Calculated properties

| Formula | Case | Functional | Remark | Result |
|---|---|---|---|---|
| S on O's site near the interface of amorphous HfO2 on monolayer MoS2 | 1.2 Å into the amorphous HfO2 from interface 1, at a site bonded to 3 Hf | HSE06+D3(BJ) | one site in one model | net spin magnetic moment in charge state +1 1 μB; closest-neighbor bond length of the S atom, to Hf, charge state +1 2.577 Å; intrinsic atomic orbital (IAO) partial charge of S in charge state +1 -0.37 e; Hirshfeld spin moment of the S atom carrying the most spin, charge state +1 0.56 μB |
| In_Al defect near the interface between amorphous Al2O3 and the amorphous InGaZnO4 beneath it | 4.5 Å from interface 2 in a-Al2O3, coordinated by 5 O | HSE06 hybrid DFT | one site in one model | net spin magnetic moment in charge state 0 0.00 μB; closest-neighbor bond length of the In atom, to O, charge state 0 2.021 Å; intrinsic atomic orbital (IAO) partial charge of In in charge state 0 1.33 e |
| vacant C site near the interface of SiO2 on 4H-SiC(1-100) | 2.1 Å inside the 4H-SiC as measured from interface 2, site with 4 bonds to Si | HSE06 hybrid DFT | one site in one model | net spin magnetic moment in charge state -2 0.00 μB; shortest Si-Si distance across the vacancy in charge state -2 2.33 Å |
| an O vacancy with added N near the interface of monoclinic HfO2(001) on amorphous SiO2 | 1.5 Å into the monoclinic HfO2 from interface 1 | HSE06 hybrid DFT | one site in one model | net spin magnetic moment in charge state +2 1 μB; closest-neighbor bond length of the N atom, to O, charge state +2 1.331 Å; intrinsic atomic orbital (IAO) partial charge of N in charge state +2 -0.37 e; Hirshfeld spin moment of the N atom carrying the most spin, charge state +2 0.53 μB |